First-principles data

1. w-aluminum nitride, magnesium-scandium pair (Mg<sub>Al</sub>–Sc<sub>Al</sub>), charge 0, spin 1/2, about Cs symmetry, nucleus: N with 3 Al at 1.90 to 1.91 Å and 1 Mg at 2.21 Å, with the most spin: HSE06 ¹⁴N principal hyperfine coupling constant (smallest in magnitude) -14.1 MHz, ¹⁴N principal hyperfine coupling constant (middle by magnitude) -14.1 MHz, largest-magnitude principal component of the nitrogen-14 hyperfine interaction 78.1 MHz, part of the ¹⁴N hyperfine constant a<sub>iso</sub> due to core-electron spin polarization -30.6 MHz
2. hexagonal gallium nitride, calcium-cadmium pair (Ca<sub>Ga</sub>–Cd<sub>Ga</sub>), charge +1, spin 3/2, about C1 symmetry, nucleus: N with 2 Ga at 1.91 Å, 1 Cd at 2.16 Å and 1 Ca at 2.25 Å, 3.83 Å from the atom with the most spin: HSE06 (remark: a state with opposed spins is lower; the ground state is unsure) ¹⁴N principal hyperfine coupling constant (smallest in magnitude) -3.07 MHz, ¹⁴N principal hyperfine coupling constant (middle by magnitude) -4.14 MHz, largest-magnitude principal component of the nitrogen-14 hyperfine interaction 28.2 MHz, part of the ¹⁴N hyperfine constant a<sub>iso</sub> due to core-electron spin polarization -11.3 MHz
3. cubic boron nitride, sulfur-hydrogen pair (S<sub>N</sub>–H<sub>i</sub>), charge +1, spin 1/2, about Cs symmetry, nucleus: N with 4 B at 1.53 to 1.57 Å, 3.6 Å from the atom with the most spin, mean of 2 alike: HSE06 (remark: this charge is never the stable one) ¹⁴N principal hyperfine coupling constant (smallest in magnitude) 6.71 MHz, ¹⁴N principal hyperfine coupling constant (middle by magnitude) 6.74 MHz, largest-magnitude principal component of the nitrogen-14 hyperfine interaction 8.29 MHz, part of the ¹⁴N hyperfine constant a<sub>iso</sub> due to core-electron spin polarization -0.31 MHz
4. alpha-alumina (R-3c, No. 167), nitrogen-yttrium pair (N<sub>O</sub>–Y<sub>Al</sub>), charge 0, spin 1/2, about C1 symmetry, nucleus: N with 3 Al at 1.88 to 1.99 Å and 1 Y at 2.31 Å, part of the defect and with the most spin: HSE06 ¹⁴N principal hyperfine coupling constant (smallest in magnitude) -17.1 MHz, ¹⁴N principal hyperfine coupling constant (middle by magnitude) -17.3 MHz, largest-magnitude principal component of the nitrogen-14 hyperfine interaction 98.8 MHz, part of the ¹⁴N hyperfine constant a<sub>iso</sub> due to core-electron spin polarization -38.0 MHz
5. hafnon (hafnium silicate), nitrogen-phosphorus pair (N<sub>O</sub>–P<sub>Si</sub>), charge +1, spin 1/2, about Cs symmetry, nucleus: N with 1 P at 1.63 Å and 2 Hf at 2.24 to 2.32 Å, part of the defect and with the most spin: HSE06 ¹⁴N principal hyperfine coupling constant (smallest in magnitude) -13.3 MHz, ¹⁴N principal hyperfine coupling constant (middle by magnitude) -14.8 MHz, largest-magnitude principal component of the nitrogen-14 hyperfine interaction 102 MHz, part of the ¹⁴N hyperfine constant a<sub>iso</sub> due to core-electron spin polarization -38.3 MHz
6. wurtzite zinc oxide, nitrogen-sodium pair (N<sub>O</sub>–Na<sub>Zn</sub>), charge -1, spin 1/2, about C3v symmetry, nucleus: N with 3 Zn at 1.93 Å and 1 Na at 2.30 Å, part of the defect and with the most spin: HSE06 ¹⁴N principal hyperfine coupling constant (smallest in magnitude) -12.1 MHz, ¹⁴N principal hyperfine coupling constant (middle by magnitude) -12.1 MHz, largest-magnitude principal component of the nitrogen-14 hyperfine interaction 103 MHz, part of the ¹⁴N hyperfine constant a<sub>iso</sub> due to core-electron spin polarization -39.5 MHz
7. HZO (HfZrO<sub>4</sub>) (Pc, No. 7), nitrogen-nitrogen pair (N<sub>O</sub>–N<sub>O</sub>), polar orthorhombic phase, Hf and Zr in alternate (001) planes, charge +1, spin 1/2, on the O site with 1 Hf and 2 Zr at a mean 2.11 Å and the O site with 1 Hf and 2 Zr at a mean 2.11 Å, about C1 symmetry, nucleus: N with 1 N at 1.36 Å, 2 Zr at 2.19 to 2.20 Å and 2 Hf at 2.34 to 2.90 Å, part of the defect, 1.36 Å from the atom with the most spin: HSE06 ¹⁴N principal hyperfine coupling constant (smallest in magnitude) -9.47 MHz, ¹⁴N principal hyperfine coupling constant (middle by magnitude) -10.5 MHz, largest-magnitude principal component of the nitrogen-14 hyperfine interaction 34.9 MHz, part of the ¹⁴N hyperfine constant a<sub>iso</sub> due to core-electron spin polarization -14.6 MHz
8. β-Si3N4 (P63/m), interstitial Ir, charge 0, spin 1/2, about C1 symmetry, nucleus: N with 3 Si at 1.75 Å, 2.76 Å from the atom with the most spin: HSE06 ¹⁴N principal hyperfine coupling constant (smallest in magnitude) 5.23 MHz, ¹⁴N principal hyperfine coupling constant (middle by magnitude) 5.27 MHz, largest-magnitude principal component of the nitrogen-14 hyperfine interaction 10.6 MHz, part of the ¹⁴N hyperfine constant a<sub>iso</sub> due to core-electron spin polarization -1.47 MHz
9. hexagonal La2O3 (P-3m1), N on O's site next to interstitial H, charge -1, spin 1/2, on the O site with 6 La at a mean 2.73 Å, about C3v symmetry, nucleus: N with 1 H at 1.05 Å and 6 La at 2.67 to 2.83 Å, part of the defect, 1.05 Å from the atom with the most spin: HSE06 (remark: this charge is never the stable one) ¹⁴N principal hyperfine coupling constant (smallest in magnitude) 0.75 MHz, ¹⁴N principal hyperfine coupling constant (middle by magnitude) 0.75 MHz, largest-magnitude principal component of the nitrogen-14 hyperfine interaction 6.50 MHz, part of the ¹⁴N hyperfine constant a<sub>iso</sub> due to core-electron spin polarization -1.47 MHz